{"compound": "monoclinic Rb3Ag", "space_group": "P21/m, No. 11", "system": "wavelength: 633, thickness: 10", "method": "r2SCAN meta-GGA", "a* (redness/greenness)": 5, "b* value": 1, "C*ab": 5, "fraction of incident solar radiation absorbed by a flat surface [%]": 43, "daylight transmittance at a film thickness of 10 nm [%]": 78, "bandwidth of hyperbolic dispersion [eV]": 0.00}